{"compound": "Si", "space_group": "C2/m", "system": "(001) surface, 17.3 Å film, hydrogen-capped", "method": "r²SCAN", "calculated lowest direct band-gap energy E_dir [eV]": 1.247, "measured": "bulk Si (Fd-3m): smallest direct gap = 3.5 eV (single crystal, approximate)"}